Calculated properties

* trigonal As2 B3 Ga3 N4 (P3m1): DFT (r2SCAN) DOS near EF (about ±0.4 eV) 0.251 states/eV per atom
* orthorhombic Co4 Fe3 Pd4 Pt1 (Pmm2): DFT-LDA DOS near EF (about ±0.4 eV) 0.945 states/eV per atom, spin polarisation of the electronic states near the Fermi level -41.30 %, largest local magnetic moment (spin contribution) 2.852 Bohr magnetons
* tetragonal As1 Pd3 (I4̄), -2% biaxial strain in the (001) plane: DFT (PBEsol) DOS near EF (about ±0.4 eV) 0.422 states/eV per atom, strain energy per atom 5.547 meV/atom, mean biaxial stress (tension positive) -3.042 GPa
* monoclinic Bi1 Ge1 Sb1 Te4 (C2/m), -2.4% biaxial strain in the (001) plane: DFT (r2SCAN) (remark: doubtful: the average over energy may be far from the value at the Fermi level itself, and can even change the other way) DOS near EF (about ±0.4 eV) 0.420 states/eV per atom
* trigonal Cr5 Fe1 Se3 Te3 (P3m1), -1.5% biaxial strain in the (0001) plane: DFT (PBEsol) DOS near EF (about ±0.4 eV) 0.748 states/eV per atom, spin polarisation of the electronic states near the Fermi level 18.45 %, largest local magnetic moment (spin contribution) 3.147 Bohr magnetons, strain energy per atom 3.137 meV/atom, mean biaxial stress (tension positive) -1.724 GPa
* Nb3MoCo12 (P4/mmm), +2% biaxial strain in the (001) plane: DFT-LDA DOS near EF (about ±0.4 eV) 1.083 states/eV per atom
* orthorhombic Mo2 Re1 S8 W1 (Pmm2), +0.75% uniaxial strain along [001]: GFN1-xTB (tight binding) (remark: doubtful: it relaxed to a cell whose proportions differ from the given one's by over 8%) DOS near EF (about ±0.4 eV) 0.217 states/eV per atom, strain energy per atom 0.309 meV/atom, uniaxial stress (tension positive) 0.838 GPa
* orthorhombic Ba1 S3 Sn2 (Cmcm): DFT (PBEsol) DOS near EF (about ±0.4 eV) 0.324 states/eV per atom
* monoclinic Ir1 O8 Ru3 (C2/m), +1.5% biaxial strain in the (001) plane: DFT (PBEsol) DOS near EF (about ±0.4 eV) 0.538 states/eV per atom, strain energy per atom 4.433 meV/atom, mean biaxial stress (tension positive) 4.739 GPa
* cubic palladium disulfide (Pa3̄), on the lattice of PdSe2: DFT (PBEsol) DOS near EF (about ±0.4 eV) 0.608 states/eV per atom, elastic modulus C11 -0.38 GPa, elastic modulus C12 67.14 GPa, elastic modulus C44 29.43 GPa
* trigonal Au2 In6 Sn1 (P3̄m1), P-3m1 order with 33% unlike pairs: DFT-LDA (remark: doubtful) DOS near EF (about ±0.4 eV) 0.346 states/eV per atom
* tetragonal Ga5 Mo2 (P4/mbm): WC DOS near EF (about ±0.4 eV) 0.495 states/eV per atom